First-principles data

[r2SCAN+D4] Cd5STe4 (010) surface [Cm], 4.5-Å-thick slab: E_vac − E_CBM = 3.32 eV
[PBEsol] scandium oxide chloride, I_{Cl} in a sheet, on 1 of 8 sublattice sites (remark: doubtful): E_vac − E_CBM = 3.93 eV
[r2SCAN] Pb2CdSnTe4 (110) surface [P4mm], 12.6-Å-thick slab: E_vac − E_CBM = 4.19 eV
[HSEsol] Cs2GeI4 (100) surface [I4/mmm], 5.8-Å-thick slab: E_vac − E_CBM = 3.09 eV
[HSE06+D3] NbSe2Br2 [C2/m], 2D sheet, layer number N = 1: E_vac − E_CBM = 3.76 eV
[HSE06] PbCd2SeTe2 [Cm], (010) surface, 11.3 Å film: E_vac − E_CBM = 3.34 eV
[MS2] KBH4 [P42/nmc], (001) surface, 6.5 Å film: E_vac − E_CBM = 0.66 eV
[HSE12] Sb6SeTe8, sheet: E_vac − E_CBM = 4.28 eV
[HSE06] InGa2As3 (110) surface [C222_1], 16.5-Å-thick slab: E_vac − E_CBM = 3.45 eV
[PBEsol] NpCl3 [P63/m], (0001) surface, 6.3 Å film: E_vac − E_CBM = 4.11 eV
[r2SCAN] K2PbSSe (010) surface [P2_1/m], 10.8-Å-thick slab: E_vac − E_CBM = 2.35 eV
[SCAN+rVV10] ScIn2N3 (010) surface [Immm], 7.0-Å-thick slab: E_vac − E_CBM = 3.45 eV
[HSE06] BaSrSi (110) surface [F-43m], 13.6-Å-thick slab: E_vac − E_CBM = 2.47 eV
[optPBE-vdW] K5AuCl4 (010) surface [C2/m], 8.9-Å-thick slab: E_vac − E_CBM = 2.01 eV
[HISS] RbK4F5, film with its surfaces parallel to the (110) planes, around 11 Å thick, {321} surface in the parent cubic setting: E_vac − E_CBM = 0.72 eV
[PBEsol] Y2PbTe4 (001) surface [C2/m], 13.6-Å-thick slab: E_vac − E_CBM = 4.96 eV
[r2SCAN] CsMo3S3 (0001) surface [P6_3/m], 4.4-Å-thick slab: E_vac − E_CBM = 3.85 eV
[HSE06] AgIn2Te3I (010) surface [Cm], 11.1-Å-thick slab: E_vac − E_CBM = 4.13 eV
[N12-SX] MgCd4S5 [I-4m2], (100) surface, 6.2 Å film: E_vac − E_CBM = 3.39 eV
[PBEsol] dilead trioxide (001) surface [P2_1/c], 7.2-Å-thick slab: E_vac − E_CBM = 4.56 eV
[SCAN] RbO4I [I41/a], (001) surface, 9.7 Å film: E_vac − E_CBM = 4.68 eV
[TM] InAlSe2 (010) surface [P-1], 5.0-Å-thick slab: E_vac − E_CBM = 3.59 eV
[SCAN+rVV10] SrGaTaO5 (010) surface [C2/c], 9.2-Å-thick slab: E_vac − E_CBM = 4.20 eV
[r2SCAN+rVV10] Mo2SSe2Te [Cm], 2D sheet, 3 monolayers (remark: doubtful): E_vac − E_CBM = 3.63 eV